First-principles data

Formula; Symmetry; System; Theory; Result
AgCuMgSiSe4; I-4; -; SCAN0; calculated direct band gap 2.815 eV
SnPb2S3; Immm; +1.5% biaxial strain in the (010) plane; HSE06; "calculated direct band gap 0.476 eV; strain energy 5.186 meV atom⁻¹; half-trace of the in-plane stress tensor (compression negative) 2.048 GPa"
Cd5Hg3S5Se3; P3m1; on the lattice of Hg3Zn5S5Se3; HSE06; calculated direct band gap 1.023 eV
rock-salt CaTe; Fm-3m; +4.5% biaxial strain in the (110) plane, other dimensions held; HSE06; calculated direct band gap 3.214 eV